Ca4Cu4SbAs3 [I4mm, No. 107] was studied in HSE06 (remark: doubtful), where its theoretical band gap equals 0.31 eV.
NaK2F3 [I4/mmm, No. 139] was studied in BLYP+SOC (remark: doubtful: it includes the strain energy of another functional's geometry), where its formation enthalpy equals -2.79 eV atom⁻¹.
Within PBEsol, Li2H6PtO6 [P-3, No. 147] (remark: doubtful: it includes the strain energy of another functional's geometry) is found to have a formation enthalpy of -1.21 eV atom⁻¹.
SrAgGa [Imm2] was studied in PET-OMAD-S (machine-learned potential), where its minimum optical phonon frequency ω_min at the Γ point (imaginary modes negative) equals 68.24 cm^-1.
Mg4InGaAs2N8 [Pm] (on the lattice of Mg4InGaSb2N8) was studied in r2SCAN (remark: without LO-TO splitting), where its highest Γ-point phonon frequency equals 717 cm^-1.
HgZn5S4Te2 [R3, No. 146] (+3% shear strain between [11-20] and [0001]) was studied in PBEsol (remark: without LO-TO splitting), where its highest Γ-point phonon frequency equals 317 cm^-1.
Sr2Ir2GaGe [P4mm] was studied in HSE06 (remark: doubtful: it includes the strain energy of another functional's geometry), where its formation enthalpy equals -0.64 eV atom⁻¹.
Sc3In2YN6 [P2/m, No. 10] was studied in PBEsol (remark: doubtful), where its ε_∞ (isotropic average) equals 10.25 and its directionally averaged long-wavelength refractive index equals 3.202.
Within PBEsol, VWMo2Si8 [Pmmm] is found to have a N(E) within ~0.4 eV of E_F of 0.255 states/eV per atom, a Voigt–Reuss–Hill shear modulus of 168.8 GPa, an isotropic Young's modulus in the Voigt–Reuss–Hill (VRH) scheme of 400.8 GPa, a ν_VRH of 0.187, a v_L (polycrystal) of 7.985 km/s and a polycrystalline transverse sound velocity of 4.954 km/s.
Within PBEsol, ScInN2 [Pmma, No. 51] is found to have a compression modulus of 158 GPa.
Within r2SCAN, LiLa2O3H [Immm, No. 71] is found to have a minimum optical phonon frequency ω_min at the Γ point (imaginary modes negative) of 94.47 cm^-1.
Within MACE-MPA-0 (machine-learned potential), YNiHgGe2 [I-4m2] (+1.5% biaxial strain in the (001) plane) (remark: without LO-TO splitting) is found to have a highest Γ-point phonon frequency of 235 cm^-1.
MgLa2HfO6 [C2/m, No. 12] was studied in r2SCAN+D3(BJ)-ATM, where its minimum optical phonon frequency ω_min at the Γ point (imaginary modes negative) equals 88.48 cm^-1, its ε_∞ (isotropic average) equals 4.386 and its directionally averaged long-wavelength refractive index equals 2.094.
Within rSCAN, Hf2NbSi [P4/mmm] is found to have a N(E) within ~0.2 eV of E_F of 0.687 states/eV per atom and a ⟨v_F⟩ of 3.719 10⁵ m/s.
BaCaAuAg [F-43m, No. 216] was studied in PBEsol, where its N(E) within ~0.2 eV of E_F equals 0.656 states/eV per atom, its ⟨v_F⟩ equals 5.171 10⁵ m/s, its Voigt–Reuss–Hill shear modulus equals 11.21 GPa, its isotropic Young's modulus in the Voigt–Reuss–Hill (VRH) scheme equals 30.73 GPa, its second-order elastic constant C11 equals 59.37 GPa and its second-order elastic constant C12 equals 29.89 GPa.
Within r2SCAN, GdNbO4 [I41/amd, No. 141] is found to have a volume per atom of 15.0 A^3/atom.
Within LDA, Cu2CdGeS2Se2 [Fmm2, No. 42] is found to have a minimum optical phonon frequency ω_min at the Γ point (imaginary modes negative) of 49.92 cm^-1.
Within WC, AlSc3Ru2 [P4/mmm, No. 123] (on the lattice of MgSc3Ru2) is found to have a N(E) within ~0.2 eV of E_F of 0.527 states/eV per atom.
NbMnFeSn [F-43m, No. 216] was studied in HISS, where its compression modulus equals 234 GPa.
Within r2SCAN, Lu2ScCo3C6 [C2, No. 5] is found to have an average bond length from Sc to its 14 closest atoms of 2.678 angstrom and an average bond length from Lu to its 14 closest atoms of 2.685 angstrom.
Within PBEsol+DMFT, tetragonal Heusler FeRh2Sn is found to have a largest long-lived d-shell local moment in the paramagnetic state of 2.858 Bohr magnetons and a largest instantaneous d-shell moment m_inst of 2.989 Bohr magnetons.
Pb2BO3Br [P321, No. 150] was studied in LDA, where its ε_∞ (isotropic average) equals 4.644, its directionally averaged long-wavelength refractive index equals 2.155 and its Δn (n_e − n_o) equals -0.012.
HgRhF6 [R-3] was studied in vdW-DF-cx, where its net magnetic moment μ equals 0.12 μB per atom.
TiGeO4 [I-4m2] (+1% biaxial strain in the (001) plane) was studied in PBEsol, where its theoretical lowest direct bandgap equals 2.615 eV.